[HSE06 hybrid DFT] Ti dopant on the interfacial Ni site of the NiGe(001)/Ge(001) contact, areal density 1.03 × 10¹⁴ cm⁻² (remark: the Fermi level reaches a band edge; a coarse k-mesh; an idealized interface; the same calculation in r2SCAN failed its lab check): ΔΦ_Bn (doped − undoped) = -0.05 eV
[HSE06 hybrid DFT] platinum substitution for cobalt at the CoSi2(001)/Si(001) interface with half an atomic plane of Co, areal density 1.69 × 10¹⁴ cm⁻² (remark: an idealized interface; the same calculation in r2SCAN failed its lab check): ΔΦ_Bn (doped − undoped) = -0.15 eV
[HSE06 hybrid DFT] O_i at the CoSi2(110)/Si(110) interface, areal density 1.59 × 10¹⁴ cm⁻² (remark: this method puts another site lower; an idealized interface; the same calculation in r2SCAN failed its lab check): ΔΦ_Bn (doped − undoped) = -0.01 eV
[HSE06 hybrid DFT] substitutional C on the N site at the HfN(111)/GaN(0001) interface, areal density 2.85 × 10¹⁴ cm⁻² (remark: carriers limit the shift; a lone dopant may differ; an idealized interface; the same calculation in r2SCAN failed its lab check on Si and Ge): ΔΦ_Bn (doped − undoped) = 0.12 eV
[HSE06 hybrid DFT] Zr in place of Ni at the interface of NiSi(001) on Si(001), 1.12×10¹⁴ per cm² (remark: another sort of site lies lower; an idealized interface; the same calculation in r2SCAN failed its lab check): ΔΦ_Bn (doped − undoped) = -0.12 eV
[r2SCAN meta-GGA] In_Si at the NiSi(001)/Si(001) interface, areal density 1.12 × 10¹⁴ cm⁻² (remark: an idealized interface; this method failed its lab check): ΔΦ_Bn (doped − undoped) = -0.04 eV
[r2SCAN meta-GGA] Sn_Si at the CoSi2(110)/Si(110) interface, areal density 1.59 × 10¹⁴ cm⁻² (remark: an idealized interface; this method failed its lab check): ΔΦ_Bn (doped − undoped) = -0.04 eV
[r2SCAN meta-GGA] (10-11)-oriented Ti5Si3 contact on (001)-oriented silicon, with carbon substituted for silicon at the interface, areal density 1.69 × 10¹⁴ cm⁻² (remark: another sort of site lies lower; a lone dopant may differ; an idealized interface; this method failed its lab check): ΔΦ_Bn (doped − undoped) = 0.00 eV